Computed values

PBE+D3(BJ) gives a (100) slab of ordered K₀.₈Na₀.₂Cl (C2/m, monoclinic) (12.8 Å film) (remark: doubtful: it includes the strain energy of another functional's geometry) an E_surf of 0.5 J/m².
PBEsol gives a (101̄1) slab of titanium monoxide (P6̄2m, hexagonal) (4.7 Å film) an E_surf of 1.7 J/m².
PBEsol gives a (001) slab of Al2 Ni1 (Immm, orthorhombic) (16.0 Å film) an E_surf of 1.7 J/m².
PBE gives a (101) slab of ditantalum silicide (I4/mcm, tetragonal) (3.9 Å film) (remark: doubtful: it includes the strain energy of another functional's geometry) an E_surf of 2.6 J/m².
rigid-ion Morse (force field) gives a (100) slab of ordered Sn₀.₅Ge₀.₅O₂ (Pmn2₁, orthorhombic) (6.1 Å film) an E_surf of 2.0 J/m².
PBE gives a (112̄0) slab of Au1 Co1 In4 (R3̄m, rhombohedral) (9.1 Å film) an E_surf of 0.7 J/m².
r2SCAN gives a (010) slab of zirconium ruthenium phosphide (Pnma, orthorhombic) (3.9 Å film) (remark: doubtful: it includes the strain energy of another functional's geometry) an E_surf of 2.3 J/m².
PBE predicts that a (112̄0) slab of C2 Si1 Ti1 (P3m1, trigonal) (8.1 Å film) has an E_surf of 1.8 J/m².